First-principles data

r2SCAN predicts that diffusion of the interstitial N along the Σ5 (310)[001] symmetric tilt grain boundary in fluorite NiSi2 (remark: not checked against measurements) has a migration energy barrier in the [001] direction of 1.73 eV, a migration energy barrier in the [1-30] direction of 1.88 eV, a migration barrier along the easiest direction, referenced to bulk of 1.32 eV and a migration barrier in the easiest direction minus the bulk's, plus the segregation energy of -0.65 eV.
r2SCAN predicts that In_i diffusion in tantalum nitride in No. 187 (remark: not checked against measurements) has a migration barrier within the (001) plane of 3.82 eV, an upper bound on the 3D migration barrier of 3.91 eV, a solution energy at the highest saddle point, relative to bulk In of 19.37 eV, a ΔE (true interstitial − most stable form, on a host atom's site) of 0.54 eV and an activation energy for migration as a true interstitial, with no stop on a host atom's site of 3.27 eV.
PBEsol predicts that diffusion of the pair of substitutional S and a vacancy on Si sites along the (103)[010] symmetric tilt grain boundary in C11b WSi2 (remark: not checked against measurements) has a migration energy barrier in the [010] direction of 1.83 eV, a migration energy barrier in the [-301] direction of 2.08 eV, a migration barrier along the easiest direction, referenced to bulk of 0.61 eV and a migration barrier in the easiest direction minus the bulk's, plus the segregation energy of -0.51 eV.
RPBE on r2SCAN geometries predicts that Rh_i diffusion in tantalum in No. 229 (remark: not checked against measurements; activation energies built on it missed their lab check) has a diffusion barrier along [010] of 0.06 eV and a migration barrier in all three dimensions of 0.06 eV.
HSE06 predicts that Cl migration by the vacancy mechanism in wurtzite BeO in P63mc (path: the lowest for long-range travel within one plane, on O's site, paired with a vacancy of O, charge +3) (remark: the pair may not be bound; not checked against measurements) has a migration energy of 2.50 eV.
PBEsol on r2SCAN geometries gives Cd migration by the vacancy mechanism in Ta2N in P-31m (on Ta's site, paired with a vacancy of Ta) (remark: not checked against measurements; activation energies built on it missed their lab check) a migration barrier within the (001) plane of 4.01 eV, an upper bound on the 3D migration barrier of 4.53 eV and an E_saddle,max (solute hops) − E_min (solute–vacancy pair) of 0.94 eV.
optB86b-vdW on r2SCAN geometries predicts that vacancy-assisted Os migration in palladium silicide in No. 189 (on Pd's site, paired with a vacancy of Pd) (remark: not checked against measurements; activation energies built on it missed their lab check) has a diffusion barrier along [001] of 1.51 eV, an upper bound on the 3D migration barrier of 1.93 eV and an E_saddle,max (solute hops) − E_min (solute–vacancy pair) of 1.51 eV.
r2SCAN predicts that boundary diffusion of the substitutional-Ru/Al-site-vacancy pair along the Σ3 (112) symmetric tilt boundary with [1-10] tilt axis in CsCl-type IrAl (remark: not checked against measurements; the defect's lowest form includes an antisite, and might come apart; a path might leave an antisite behind; not relaxed in its magnetic state) has a migration energy barrier in the [1-10] direction of 2.53 eV.